{"compound": "B19 MoRh", "system": "axes b < a < c", "method": "RPBE + Boltzmann transport with electron-phonon scattering", "remark": "the same calculation in r2SCAN missed its lab check on Hall coefficients for a constant mean free path; the lattice has imaginary phonons at 295 K in one or more functionals", "ordinary weak-field Hall coefficient at 295 K (negative if electron-like) (field along a) [×10⁻¹⁰ m³/C]": 2.42, "ordinary weak-field Hall coefficient at 295 K (negative if electron-like) (field along b) [×10⁻¹⁰ m³/C]": 3.52, "ordinary weak-field Hall coefficient at 295 K (negative if electron-like) (field along c) [×10⁻¹⁰ m³/C]": 1.68, "ordinary weak-field Hall coefficient at 295 K (negative if electron-like) (averaged over directions) [×10⁻¹⁰ m³/C]": 2.54, "phonon-limited Hall mobility at 295 K (from the means over directions) [cm²/(V s)]": 19}
{"compound": "bare W(110)", "system": "reaction Mo(NMe2)4 → Mo(NMe2)3* + NMe2* (Mo(NMe2)4 = tetrakis(dimethylamido)molybdenum) at a full inhibitor layer of bis(dimethylamino)dimethylsilane (bound by SiMe2(NMe2)2 → SiC4H12N* + C2H6N*; 1.3 per nm²), less one molecule per cell,, 1.48 nm² cell", "method": "rev-vdW-DF2//r²SCAN+rVV10", "remark": "not checked against measurements; the inhibitors move aside, over an unknown barrier", "transition-state energy (relative to the separated reactants) [eV]": -2.41, "activation barrier (from the adsorbed state) [eV]": 0.29, "shift of the transition-state energy by the inhibitor (inhibited less uninhibited surface, each at its best site) [eV]": 1.83, "reaction energy (from the separated reactants to the adsorbed products) [eV]": -3.06}
{"compound": "reaction Ru(C6H6)(chd)* + O* → Ru(cyclo[CH2CHCHCHCHCH])(C6H6)* + OH* on Ru(0001) precovered with 7.5 O per nm²", "system": "1.59 nm² cell, chd: 1,3-cyclohexadiene", "method": "rev-vdW-DF2", "C-H distance in the transition state (breaking bond) [Å]": 1.39, "H-O distance in the transition state (forming bond) [Å]": 1.19, "magnitude of the transition state's imaginary frequency (rigid slab) [cm-1]": 1205, "net Bader charge on the adsorbate in the transition state [e]": -0.06, "zero-point correction to the forward barrier [eV]": -0.14}
{"compound": "the reaction Ti(N(CH3)2)2Cl2* + AlCl2* → Ti(N(CH3)2)2Cl* + AlCl3* on Al-terminated γ-TiAl(110)", "method": "RPBE//rev-vdW-DF2", "remark": "this method puts whole depositions too far uphill", "reaction energy (each species adsorbed separately) [eV]": -0.14}